Formula, Symmetry, Case, Functional, Remark, Refractive index, Birefringence, expt.
Li2TiGeO5, P4/nmm, on the r2SCAN structure, "r2SCAN with independent particles and r2SCAN's gap, at long wavelengths", -, 1.93, 0.0928, -
tetragonal Li2B4O7, I4_1cd, -, RPBE, "it relaxed far from the starting structure; of the electrons alone, at long wavelengths", 1.57, 0.0547, "refractive index 1.5556 (single crystal, at 546.07 nm, along c, 298 K), size of the birefringence 0.055 (at 1014 nm)"
orthorhombic LiGaO2, Pna2_1, structure relaxed at the r²SCAN level, "r2SCAN with independent particles and HSE06's gap, at long wavelengths", -, 1.72, 0.0114, "refractive index 1.7604 (single crystal, at 660 nm, greatest principal value)"